Calculated properties

CuS₃Ta (001) surface (Pnma, #62), 11.7 Å thick layer
functional: GGA-PBEsol
electron affinity χ: 5.18 eV